First-principles data

Compound; System; Functional; Remark; Result
the second transition state in the aqueous cleavage of the Si-O bond of Si(CH3)(OH)2-OSiH3 (a cluster model of a low-k organosilicate) by HO2⁻ (keeping its O-O bond); "3 further explicit waters, etchant at 1 mol/L, associative path; at this point: Si-O breaks"; B3LYP-D4/C-PCM; -; "Si–O_LG distance (LG: leaving group) 2.304 angstrom; imaginary frequency magnitude 176 cm-1"
transition state of the gas-phase reaction Hf(CH3O)(MeCp)2(CH3) + cyclo[NHSiH2NHSiH2] → Hf(NHSiH2NHSiH2OCH3)(MeCp)2(CH3); "singlet path, step 1 of 2; second reactant: a molecular model of a silazane ring of two Si; surface modeled: silicon nitride"; ωB97X-D3(BJ); -; "separation of the silicon and oxygen atoms between which the reaction forms a bond 2.32 angstrom; Si-O Mayer bond order (bond formed by the reaction) 0.19"
the intermediate in the aqueous cleavage of the Si-O bond of SiH2(SiH3)-OH (a cluster model of silicon) by H3PO4; "3 further explicit waters, etchant at 1 mol/L, associative path; at this point: adduct"; B3LYP-D4/C-PCM; a structure keeps a stray imaginary mode; Si–O_LG distance (LG: leaving group) 2.440 angstrom
first transition state in the aqueous cleavage of the Si-O bond of Si(NH2)2(OH)-OSiH3 (a cluster model of silicon oxynitride) by water; "3 further explicit waters, in pure water, associative path; at this point: Si-O forms and 2 H transfers"; B3LYP-D4/C-PCM; -; "Si–O_LG distance (LG: leaving group) 1.656 angstrom; imaginary frequency magnitude 950 cm-1; length of the forming Si–O bond 1.983 angstrom; ∠(incoming group···central atom–leaving group) 89 °"
second saddle point along the reaction path for Si–O bond rupture by HCl in water-solvated Si(OH)3-OSiH3 (cluster model for SiO2); "3 further explicit waters, etchant at 1 mol/L, its parts already together, associative path; at this point: Si-O breaks"; B3LYP-D4/C-PCM; -; "Si–O_LG distance (LG: leaving group) 2.193 angstrom; imaginary frequency magnitude 128 cm-1"
the second intermediate in the aqueous cleavage of the Si-O bond of SiH3-OH by HF2⁻; "3 further explicit waters, etchant at 1 mol/L, associative path; at this point: adduct"; B3LYP-D4/C-PCM; -; "Si–O_LG distance (LG: leaving group) 2.044 angstrom; Si–F bond distance (new bond) 1.717 angstrom; angle between the newly formed bond and the leaving-group bond 178 °"
transition state 1 in the aqueous-phase Si–O scission of the SiO2 model cluster Si(OSiH3)(OH)2-OSiH3 by NH3; "3 further explicit waters, etchant at 1 mol/L, associative path; at this point: Si-N forms"; B3LYP-D4/C-PCM; -; "Si–O_LG distance (LG: leaving group) 1.667 angstrom; imaginary frequency magnitude 145 cm-1; length of the forming Si–N bond 2.517 angstrom; ∠(incoming group···central atom–leaving group) 178 °"
third transition state in the aqueous cleavage of the Si-O bond of Si(OSiH3)2(OH)-OSiH3 (a cluster model of SiO2) by H3PO4 with H3O⁺; "3 further explicit waters, etchant at 1 mol/L, its parts already together, associative path; at this point: Si-O breaks"; B3LYP-D4/C-PCM; -; "Si–O_LG distance (LG: leaving group) 2.213 angstrom; imaginary frequency magnitude 83 cm-1"
the second intermediate in the aqueous cleavage of the Si-O bond of Si(OSiH3)2(NH2)-OSiH3 (a cluster model of silicon oxynitride) by HF with H3O⁺; "3 further explicit waters, etchant at 1 mol/L, its parts already together, associative path; at this point: adduct"; B3LYP-D4/C-PCM; -; "Si–O_LG distance (LG: leaving group) 1.769 angstrom; Si–F bond distance (new bond) 1.689 angstrom; angle between the newly formed bond and the leaving-group bond 89 °"
the second intermediate in the aqueous cleavage of the Si-O bond of Si(OSiH3)F2-OSiH3 (a cluster model of SiO2) by water (helped by acetic acid); "3 further explicit waters, etchant at 1 mol/L, associative path; at this point: adduct"; B3LYP-D4/C-PCM; -; Si–O_LG distance (LG: leaving group) 1.672 angstrom
second saddle point along the reaction path for Si–O bond rupture by HF in water-solvated Si(OSiH3)F2-OSiH3 (cluster model for SiO2); "3 further explicit waters, etchant at 1 mol/L, associative path; at this point: H transfer"; B3LYP-D4/C-PCM; -; "Si–O_LG distance (LG: leaving group) 1.820 angstrom; imaginary frequency magnitude 284 cm-1"
the second transition state in the aqueous cleavage of the Si-O bond of Si(OSiH3)2(OH)-OSiH3 (a cluster model of SiO2) by HF2⁻ with NH4⁺; "3 further explicit waters, etchant at 1 mol/L, its parts already together, associative path; at this point: H transfer"; B3LYP-D4/C-PCM; -; "Si–O_LG distance (LG: leaving group) 1.856 angstrom; imaginary frequency magnitude 506 cm-1"
Si(CH3)3–OCH2CH3 in aqueous solution; before any attack on the bond shown by the dash; B3LYP-D4/C-PCM; -; Si–O_LG distance (LG: leaving group) 1.677 angstrom
first intermediate in the aqueous cleavage of the Si-O bond of Si(OH)3-OPO(OH)2 (a cluster model of phosphosilicate glass) by water; "3 further explicit waters, in pure water, associative path; at this point: adduct"; B3LYP-D4/C-PCM; -; Si–O_LG distance (LG: leaving group) 1.751 angstrom
the product complex of the gas-phase reaction Si(CH3)3(OCH3) + Si(OH)(OSiH3)3 → Si(CH3)3(OSi(OSiH3)3) + CH3OH; "singlet; second reactant: a molecular model of a lone silanol; surface modeled: silica"; ωB97X-D3(BJ); -; "Si–O distance (bond broken in the reaction) 4.07 angstrom; Mayer bond index of the Si-O bond that the reaction cleaves 0.00; H–O distance (bond broken in the reaction) 2.10 angstrom; Mayer bond index of the H-O bond that the reaction cleaves 0.02; separation of the silicon and oxygen atoms between which the reaction forms a bond 1.67 angstrom; Si-O Mayer bond order (bond formed by the reaction) 1.01"
the first transition state in the aqueous cleavage of the Si-O bond of Si(OH)2-O in the ring Si(OH)2O(SiH2O)3 (a cluster model of SiO2) by F⁻; "3 further explicit waters, etchant at 1 mol/L, associative path; at this point: Si-F forms"; B3LYP-D4/C-PCM; -; "Si–O_LG distance (LG: leaving group) 1.643 angstrom; imaginary frequency magnitude 142 cm-1; length of the forming Si–F bond 2.153 angstrom; ∠(incoming group···central atom–leaving group) 82 °"